Calculated properties

GGA-PBEsol run on Ga₆N₃P₂As in Pm, neutral missing P atom (site 1 of 2), 24-atom supercell, elemental reference states finished: ΔEf = 2.25 eV
r2SCAN+SOC run on Zr₆GaBi in Pm3̄, Hg-on-Ga substitution, 1 out of 4 finished: electronic DOS in a window of about ±0.4 eV centered on the Fermi energy = 1.105 states/eV per atom